Computed values

In experiments on unstrained Cr3Si (A15, Pm-3n), the band gap is 0 eV (metallic, no gap). DFT (PBEsol) predicts that Cr3Si (space group Fm-3m) (+1.6% [001] uniaxial strain, lateral dimensions fixed) has a calculated band gap of 0.00 eV.
DFT (PBEsol) gives LiAlS2 (space group R-3m) an electron effective mass of 0.50 electron masses.
DFT (LDA) gives ScAlB4 (space group Pmmm) a density of states within about 0.4 eV of the Fermi level of 0.210 states/eV per atom and an energy of mixing from ScB2 and AlB2 in the P6/mmm structure of -21.19 meV/atom.
MS0 gives Sn3ZnO4 (space group Amm2) (remark: doubtful: it includes the strain energy of another functional's geometry) a formation energy of -1.27 eV per atom.
DFT (r2SCAN) predicts that Li2Ba2ZrS5 (space group C2/m) has a shortest distance from Zr to its first shell of neighbours of 2.535 Å and a longest distance from Zr to its first shell of neighbours of 2.664 Å.
PBE0 predicts that Na2Pd3Se4 (space group Fmmm) has a calculated band gap of 1.59 eV.
DD-r2SCANH predicts that InAl3N4 (space group R3m) has a calculated smallest direct gap of 3.128 eV.
DFT (r2SCAN) gives Rb4NaH5 (space group R-3m) a density of 2.542 g/cm³, a mean distance to the nearest neighbour of 2.867 Å, a lattice constant a of 4.064 Å, a lattice constant c of 50.68 Å and a mean distance from the Na site to its 6 nearest neighbours of 2.686 Å.
DFT (r2SCAN) predicts that Pt5Pd (space group Cmmm) has a longest distance from Pt to its first shell of neighbours of 2.810 Å.
DFT (PBEsol) predicts that HgCu2SiS2Se2 (space group Fmm2) has a shear modulus (Hill average) of 26.67 GPa, a Young's modulus (Hill average) of 71.57 GPa, a Poisson's ratio (Hill average) of 0.342, a longitudinal speed of sound in a polycrystal of 4.348 km/s and a transverse speed of sound in a polycrystal of 2.132 km/s.
hybrid DFT (HSE06) predicts that MgCd2WN4 (space group I-42m) (at the lattice parameters of MgZn2WN4) has a calculated band gap of 3.14 eV.
r2SCAN+rVV10 gives Co3PdMn4 (space group Im-3m) a density of states within about 0.2 eV of the Fermi level of 0.703 states/eV per atom, a spin polarisation near the Fermi level of 73.48 % and a largest spin moment on one atom of 3.406 μB.
r2SCAN+D3(BJ) predicts that Ti2NbTe2 (space group I4/mmm) has an elastic constant C33 of 64.20 GPa, an elastic constant C44 of 21.29 GPa and a Poisson's ratio (Hill average) of 0.242.
vdW-DF-cx gives Rb2HfCl2I4 (space group C2/m) (uniaxially strained by +0.5% along [100]) a volume of 37.2 Å³ per atom.
DFT (PBEsol) gives Ag2SiS3 (space group P21/c) a lowest optical phonon at the zone centre (negative if imaginary) of 28.09 cm⁻¹, a mean electronic relative permittivity of 7.049 and a long-wavelength refractive index (mean over directions) of 2.655.
r2SCAN+D3(BJ)-ATM gives CsRbLi2S2 (space group P4mm) a static dielectric constant of 8.1.
DFT (PBEsol) gives rhombohedral Sb (space group R-3m) (-0.5% (11-20) biaxial strain) a lowest optical phonon at the zone centre (negative if imaginary) of 87.08 cm⁻¹.
DFT (PBEsol) predicts that Cd3Pt4Zn (space group I4/mmm) has a volume of 16.0 Å³ per atom.
SevenNet-l3i5 (machine-learned potential) gives ScZrRh2 (space group Fm-3m) a shear modulus (Hill average) of 14.65 GPa, a Young's modulus (Hill average) of 42.59 GPa, an elastic constant C11 of 158.5 GPa, an elastic constant C12 of 152.8 GPa, an elastic constant C44 of 36.37 GPa and a Poisson's ratio (Hill average) of 0.454.
DFT (r2SCAN) gives Al2C (space group P6_3/mmc) a volume of 13.1 Å³ per atom.
MS1 gives Pb2GeSi (space group I212121) a density of states within about 0.4 eV of the Fermi level of 0.182 states/eV per atom.
hybrid DFT (HSE06) gives In2GaTe2Se (space group P-3m1) (remark: doubtful) a density of states within about 0.2 eV of the Fermi level of 0.423 states/eV per atom.
Experimentally, AgAlS2 (chalcopyrite, I-42d) at ambient pressure has a band gap of 3.13 eV. hybrid DFT (HSE06) gives AgAlS2 (space group Pna2_1) (at 6 GPa) a calculated band gap of 3.50 eV.
hybrid DFT (HSE06) gives CoZn (space group Pm-3m) a calculated band gap of 0.00 eV.
DFT (PBEsol) gives LaNi2Mg (space group R-3m) a bulk modulus of 68 GPa.
DFT (PBEsol) gives Ca3MgO (space group Pm-3m) a volume of 23.8 Å³ per atom.
hybrid DFT (HSE06) gives Mg2Cd4TeSSe4 (space group C2/m) (-0.75% (001) biaxial strain) a volume of 22.4 Å³ per atom.
DFT (r2SCAN) predicts that Ti2Te (space group P6_3/mmc) has a density of states within about 0.2 eV of the Fermi level of 0.717 states/eV per atom.
DFT (PBEsol) gives Sc2GaAlN4 (space group I-4) a hole mass (harmonic mean over directions) of 2.643 m_e, a shear modulus (Hill average) of 56.11 GPa, a Young's modulus (Hill average) of 151.3 GPa, an elastic constant C11 of 219.4 GPa and an elastic constant C12 of 139.5 GPa.
DFT (r2SCAN) predicts that In2B3As4Sb (space group Cm) has a formation energy of 0.09 eV per atom.
DFT (r2SCAN) predicts that Ti2NbSi2 (space group P4/mbm) (+3% uniaxial strain along [110]) has a volume of 15.5 Å³ per atom.
DFT (LDA) gives Mo2SeTe3 (space group Pm) (uniaxially strained by -1.5% along [100]) a volume of 23.5 Å³ per atom.